Calculated properties

Task: estimate the r²SCAN ΔSCF on r²SCAN+rVV10 geometries result for a C atom (in C6H7; bonded to H and 2 C, and to Ni of the surface; one of 3 alike) of reacted Pt(MeCp)Me3 (split into C2H6Pt (on Ni and Si), C6H7 (on Ni and Si) and CH3 (on Si)) on bare NiSi(010), in the setting Pnma, whose b is the shortest axis (coverage 0.89 per nm²) (remark: not checked against measurements; the thin slab distorts; the surface is metastable, as it has a lower form; other products may be lower).
Answer: core-level C 1s binding-energy shift (relative to C bonded to H, 2 C and Pt in gaseous Pt(MeCp)Me3, a weighted mean over 4 such atoms, after adding the adsorbate-free surface's work function) -1.04 eV, initial-state part of the C 1s shift (relative to C bonded to H, 2 C and Pt in gaseous Pt(MeCp)Me3, a weighted mean over 4 such atoms, after adding the adsorbate-free surface's work function) 1.16 eV and final-state (screening) part of the C 1s shift (relative to C bonded to H, 2 C and Pt in gaseous Pt(MeCp)Me3, a weighted mean over 4 such atoms, after adding the adsorbate-free surface's work function) -2.20 eV

Q: What does DD-PBE0 on HSE06 geometries give for a zirconium substitutional on aluminum adjacent to an yttrium substitutional on aluminum in α-alumina (space group R-3c) (charge 0, spin 1/2, about C3 symmetry, nucleus: Zr with 6 O at 2.05 to 2.16 Å, part of the defect and with the most spin) (remark: not checked against measurements)?
A: The quadrupole coupling eQVzz/h of ⁹¹Zr is -0.27 MHz.

Task: estimate the result of a mean-field microkinetic model on RPBE//rev-vdW-DF2 (worse than guessing on published processes) for thermal ALD of Mo on Mo(321) using bis(ethylbenzene)molybdenum followed by O3 (doses: 10 Pa for 2 s then 100 Pa for 10 s, with 5 s purges, PhEt: ethylbenzene) (remark: this model missed its lab check; the growth of metal is probably false, as such processes give oxides; every site acts as a step edge in the model; the precursor already loosens a ligand as it lands; the model has no sink for the precursor's carbon, so any that stays limits growth; saturation is unsure, as dense layers rebuild the surface; no growth of Mo, with solid Mo4O11 favoured; that may be false, as this functional puts deposition too far uphill; the lack of growth may be false, as a ligand can't leave in the model).
Answer: net Mo growth per cycle (100 °C) 0.00 atoms/nm² and net Mo growth per cycle (200 °C) 0.00 atoms/nm²

Q: What does rev-vdW-DF2//r²SCAN+rVV10 give for the etch reaction HfF4(s) + H2O(g) → HfF3(OH)(g) + HF(g) of bulk HfF4 (space group C2/c) (remark: only r2SCAN+rVV10 has a lab check's verdict)?
A: The overall reaction energy per atom removed is 2.45 eV.

Q: What does r²SCAN-D4/SMD//B3LYP-D4 give for Ge-Ge bond cleavage by F⁻ in the germanium cluster model GeH2(GeH3)-GeH3 in water (6 further explicit waters, etchant at 1 mol/L, an alternative to the lowest path found, direct path with no adduct) (remark: this method missed its lab check; rough, as a constrained structure stands in for a saddle; ωB97M-V's barriers for Ge and SiGe are far above those from measured etch rates)?
A: The Gibbs energy barrier at 25 °C (largest rise from the reactants or any minimum reached first) is 144.9 kJ/mol.

Q: What does RPBE//r²SCAN+rVV10 give for the reaction SiH4(g) → SiH3* + H* (dissociative adsorption; SiH3 goes to the P atom and H to the In atom) at two bonded surface atoms (bare In and bare P) on (2×2) reconstruction of clean InP(111)A (1.80 nm² cell) (remark: not checked against measurements)?
A: The adsorption energy before reaction (negative if bound) is 0.11 eV, the reaction energy (from the separated reactants to the product) is 0.53 eV and the reaction energy (from the separated reactants to the product, at the best site found) is -0.08 eV.

Q: What does RPBE ΔSCF on r²SCAN+rVV10 geometries give for a surface Ti atom (bonded to 8 Si, and to S of the adsorbate; level with the adsorbate-free surface's top heavy atom) beside reacted SO2 (split into 2 × O (on Si and Ti) and S (on Si and Ti)) on clean C54-TiSi2(001) slab (coverage 0.64 per nm²) (remark: its lab check passed, but had no case like this; the thin slab distorts; the surface is metastable, as it has a lower form; its calibration, in a metal, may not carry over; other products may be lower)?
A: The core-level Ti 2p3/2 binding energy (from the Fermi level, calibrated to one measured line) is 453.96 eV.

Q: What does LAK on r²SCAN geometries give for an O atom (bonded to 2 In and 1 Zn; to 2 In and 2 Zn without the defect; 3.56 Å from the defect) at interstitial H (charge +1; as a hydroxyl; nearest metals In at 2.6 Å, In at 2.6 Å, In at 2.6 Å, In at 2.8 Å and In at 3.4 Å) in amorphous In-Zn-O with In:Zn = 5:1 (remark: such values missed their lab check; a learned potential made the glass; the sign means little, as η is near 1)?
A: The quadrupole coupling C_Q of ¹⁷O is -1.01 MHz.

Task: estimate the TASK on r²SCAN+rVV10 geometries result for a shorted capacitor of wurtzite AlN (0001) between Ti-ended TiN(111) electrodes (8 cation planes thick, rock-salt TiN strained to fit the film, abrupt single-domain model, with 2/3 N added for each outermost cation at its top interface, at the bottom electrode) (remark: the same calculation in r2SCAN+rVV10 missed its lab check; an electrode reconstructed; includes any change in the interface's bonding).
Answer: change in the electron barrier on polarization switching (pointing away from the electrode minus toward it) -0.60 eV

Task: estimate the collision-limit rate theory on PBE0-D3(BJ)//ωB97X-D3(BJ) result for gas-phase ligand exchange between TiH2Cl2 and AlH3 to form TiH3Cl and AlH2Cl (remark: not checked against measurements; no saddle was found, and the real rate may be far lower; the pair may be trapped as a complex).
Answer: log10 of an upper bound on the rate constant in cm³ molecule⁻¹ s⁻¹ (100 °C, high-pressure limit) -15.5, log10 of an upper bound on the rate constant in cm³ molecule⁻¹ s⁻¹ (200 °C, high-pressure limit) -14.1, log10 of an upper bound on the rate constant in cm³ molecule⁻¹ s⁻¹ (300 °C, high-pressure limit) -13.1 and log10 of an upper bound on the rate constant in cm³ molecule⁻¹ s⁻¹ (400 °C, high-pressure limit) -12.4

Task: estimate the rev-vdW-DF2//r²SCAN+rVV10 result for the etch step (*N)2SiF2 + HF(g) + HF(g) → (*N)SiF3 + *NH + HF(g) (HF breaking the Si-N back bond, with a second HF as the proton's relay; once the site has reacted with 1 HF) on amorphous Si3N4 slab bearing 4.3 NH2 and 4.3 NH per square nanometer of surface (at the Si that starts bonded to F at 1.59, F at 1.61, N at 1.73 and N at 1.75 Å, whose 1.73 Å bond breaks, 1.16 nm² cell) (remark: not checked against measurements; one patch of a glass that a learned potential made; one site of one small amorphous model; the surface is metastable, as it has a lower form).
Answer: reaction energy (from the separated reactants to the separated products, at the best site found) -1.25 eV

Q: What does DFT (r2SCAN) give for Cu_Ru at the RuAl(110)//Ti(0001) CSL interface (one solute atom per 1.26 nm², matched at 10:18 surface cells, rotated by 5.3°, Ti strained by -2.2% and -4.2%) (remark: not checked against measurements; an idealized interface, with no sites tried inside the Ti; the conductor would break within itself first)?
A: The free-surface segregation energy from a substitutional site in bulk RuAl (negative if bound) (solute on the RuAl fracture surface) is -0.53 eV.

Task: estimate the rev-vdW-DF2 result for SiH3Cl* → SiH2Cl* + H* on the Si-terminated CoSi2(111) surface with 0.7 iPr-DAD/nm² preadsorbed (1.49 nm² cell, iPr-dad: 1,4-diisopropyl-1,4-diazabutadiene) (remark: the saddle is mainly another motion than the bond's breaking; DFT didn't follow the whole path).
Answer: Si-H distance in the transition state (breaking bond) 1.52 Å, magnitude of the transition state's imaginary frequency (rigid slab) 77 cm-1, net Bader charge on the adsorbate in the transition state -0.06 e and zero-point correction to the forward barrier -0.04 eV

Task: estimate the harmonic transition-state theory on optB88-vdW//rev-vdW-DF2 result for Al(CH3)2Cl* → Al(CH3)2* + Cl* on Al-precovered Al/Ir-terminated IrAl(110) (3.9 Al/nm²) (1.02 nm² cell) (remark: the same calculation in rev-vdW-DF2 missed its lab check on clean surfaces' barriers; it may split as it lands; may be too fast, as any rise to the separated fragments isn't counted).
Answer: log10 of the forward rate constant in s⁻¹ (200 °C) 9.3, log10 of the forward rate constant in s⁻¹ (300 °C) 10.0 and log10 of the forward rate constant in s⁻¹ (400 °C) 10.5

Q: What does RPBE ΔSCF on r²SCAN+rVV10 geometries give for a Cl atom (in Cl3MoO; bonded to Mo; one of 2 alike) of reacted MoOCl4 (split into Cl3MoO (on Ir and O) and Cl (on Ir)) on O-covered Ir(111) (0.25 ML, fcc sites, 2×2) (coverage 0.98 per nm²) (remark: its lab check passed, but had no case like this; other products may be lower)?
A: The core-level Cl 2p3/2 binding energy (from the Fermi level, calibrated to one measured line) is 197.89 eV.

Task: estimate the hybrid DFT (HSE06) result for Mg on C's site next to a vacancy of C in C (space group Fd-3m) (net spin 0 μB at charge 0 and 1 μB at charge -1, in a metastable form at charge -1) (remark: may be a broken-symmetry spin state; such values missed their lab check).
Answer: emission width at 0 K (hole capture at charge -1) 0.25 eV

Task: estimate the DD-RSH-CAM result for As on Se's site in Ge4SeS3 (space group P-1) (an ordered alloy) (remark: may be too deep; this method missed its lab check).
Answer: transition level above valence band (0/-1) 0.33 eV and transition level below conduction band (0/-1) 1.24 eV

Q: What does PBEsol on rescaled r²SCAN geometries give for a phosphorus interstitial defect in Pd (palladium) (space group Fm-3m) (most stable site, P next to 6 Pd, P taken from PH3 with release of H2) (remark: not checked against measurements; run without spin, though r2SCAN would give the crystal moments)?
A: The solution energy (without zero-point energy) is -1.13 eV and the solution energy (with zero-point energy from r2SCAN) is -1.28 eV.

Q: What does DFT (PBEsol) give for a 3-atom Nb cluster on TiN(111), with a full layer of NH in the places of the next N (lowest form found, unreacted with the surface) (remark: the same calculation in r2SCAN+rVV10 missed its lab check; rests on an intact structure that is metastable against reacting with the surface; the program warned about an electronic state; an idealized termination)?
A: The binding energy per atom against free atoms (positive if bound) is 6.04 eV.

Q: What does optB88-vdW on rev-vdW-DF2 geometries give for an ordered monolayer of the carboxylic acid C13H10O2 (R-COOH → RCOO* + ½ H2, R = biphenyl-4-yl) on clean Ag(111) single-crystal surface (3.47 molecules per nm², 1 per cell) (remark: not checked against measurements)?
A: The reaction energy per molecule (from the uncoated surface and the gas, negative if favourable) is -1.21 eV.

Task: estimate the LAK on r²SCAN geometries result for a Ga atom (neighbours O at 1.83, 1.84 and 1.90 Å; nearest metal Ga at 3.17 Å; 1.62 Å from the defect) with the most spin in its sphere at an O vacancy (charge +1; the missing O was bonded to 1 In and 2 Ga; nearest metals Ga at 1.6 Å, In at 2.1 Å, Ga at 2.8 Å, In at 3.4 Å and Ga at 3.5 Å) in amorphous In-Ga-O with In:Ga = 1:1 (remark: a learned potential made the glass).
Answer: net s spin on the atom (in its PAW sphere) 0.074 electrons, net p spin on the atom (in its PAW sphere) 0.087 electrons and net d spin on the atom (in its PAW sphere) 0.011 electrons

Q: What does r²SCAN+rVV10 give for the reaction Si-C + CH3OH → Si-OCH3 + H-C of one molecule with one Si-C bond in amorphous Si28B24N54C8H10 cell representing SiBCN with 8 at.% H (at one 1.93 Å bond picked for a low transition state, with the attacked Si bonded to 3 N and 1 C, and the leaving C to 2 B and 2 Si at angles of 95°, 112° and 129° to the bond) (remark: not checked against measurements; the glass is a bond-switching model; this glass's gap and easiest reactions may be those of defects)?
A: The energy of the molecule beside the bond before it reacts (relative to the free gas and the empty glass) is -0.36 eV.

Task: estimate the r²SCAN+rVV10 result for Br-exchanged Ge(111):H (one H per top Ge atom) with 4.8 H per nm² converted to Br (1.25 nm² cell) (remark: from a provisional projection).
Answer: mean ICOHP of the intact back bonds to Ge before the modification (surface Ge bonded to 1 Br of the added atoms) -5.29 eV and mean ICOHP of the intact back bonds to Ge after the modification (surface Ge bonded to 1 Br of the added atoms) -5.26 eV

Task: estimate the r²SCAN on HSE06 geometries result for a chlorine substitutional on carbon adjacent to a beryllium substitutional on silicon in 4H-silicon carbide (space group P63mc) (4H polytype, charge 0, spin 1/2, on the hexagonal site of C and the quasi-cubic site of Si, about C1 symmetry, nucleus: Si with 4 C at 1.88 to 1.89 Å and 1 Si at 2.63 Å, 2.63 Å from the atom with the most spin) (remark: rough, as it's sensitive to the k-mesh; the isotropic part lacks core polarization).
Answer: isotropic ²⁹Si hyperfine coupling a -35.1 MHz and axial ²⁹Si hyperfine coupling b (A∥ = a + 2b) -1.36 MHz